At the PBE level, trigonal Ba$_2$O$_9$SrZr$_3$ (P$\bar{3}$m1, trigonal) (remark: doubtful) shows a harmonic average of the effective mass of holes over crystal directions of 1.242 m_e. At the PBE level, trigonal AlGaN$_2$ (P3m1, trigonal) (-1% biaxial strain in the (0001) plane) shows a harmonic average of the effective mass of holes over crystal directions of 0.673 m_e, a strain energy per atom of 3.127 meV atom⁻¹ and an average in-plane stress (tensile positive) of -4.411 GPa.